Calculations on the reaction Ru(EtCp)(dmpd)* → Ru(EtCp)* + dmpd* on Ru(0001) precovered with 1.3 (EtCp) per nm² (1.59 nm² cell, dmpd: 2,4-dimethylpentadienyl) with r2SCAN+rVV10//rev-vdW-DF2 (remark: the same calculation in rev-vdW-DF2 missed its lab check on clean surfaces' barriers; only an estimate, as no saddle converged) yield an activation energy from the adsorbed reactant of 2.31 eV and an apparent activation barrier, referenced to the gas-phase reactant of 0.79 eV.